rVV10 gives FeCo4Pd (#191) a formation energy of 0.1 eV atom⁻¹.